F-43m AlP(111)B on Fm-3m Na2O(111), fit 3; r2SCAN+rVV10; separation work: 1.57 J m⁻²; d_min (film–substrate): 1.70 angstrom; interface dipole potential: 2.03 eV
I4/mmm Bi2O2Se(112) on R-3m YOF(0001), fit 2; r2SCAN+rVV10; separation work: 0.392 J m⁻²; d_min (film–substrate): 2.53 angstrom; interface dipole potential: 0.0816 eV
Bi(0001) deposited on LaN(100); r2SCAN+rVV10 (remark: this method failed a lab check: work of separation); separation work: 0.548 J m⁻²
tetragonal HfO2(101) deposited on CaCd2P2(0001); r2SCAN+rVV10; separation work: 0.760 J m⁻²; d_min (film–substrate): 2.29 angstrom; interface dipole potential: 0.00363 eV
LaZn(100) deposited on ZrSiS(001); r2SCAN+rVV10; separation work: 1.74 J m⁻²; d_min (film–substrate): 2.81 angstrom; contact potential difference: -1.89 eV
Fm-3m Ag(111) on Pnma MoGe2(100); r2SCAN+rVV10; separation work: 2.13 J m⁻²; d_min (film–substrate): 2.45 angstrom; contact potential difference: -0.389 eV
Mg(0001) deposited on rhombohedral LaAlO3(0001); r2SCAN+rVV10 (remark: this method failed a lab check: work of separation); separation work: 0.669 J m⁻²
CoSi(111) deposited on hexagonal MoS2(0001); r2SCAN+rVV10 (remark: this method failed a lab check: work of separation); separation work: 1.51 J m⁻²
Rb2PtS2(001) deposited on As2Te3(201), coincidence cell 2; r2SCAN+rVV10; separation work: 0.362 J m⁻²; d_min (film–substrate): 3.52 angstrom; interface dipole potential: -2.55 eV
Au(111)/K-terminated KMgF3(001) stack; r2SCAN+rVV10 (remark: this method failed a lab check: a work of adhesion's change between two substrates); ideal work of separation (W_sep): 0.350 J m⁻²; min(W_sep, 2γ_metal): 0.353 J m⁻²; wetting angle: 135 deg
rhombohedral GeTe(11-20) deposited on InTaO4(110); r2SCAN+rVV10; separation work: 0.731 J m⁻²; d_min (film–substrate): 1.86 angstrom; interface dipole potential: 0.0769 eV
Fm-3m LaTe(100) on P21/m Nb2Se3(10-1); r2SCAN+rVV10; separation work: 1.10 J m⁻²; d_min (film–substrate): 2.87 angstrom; contact potential difference: -1.98 eV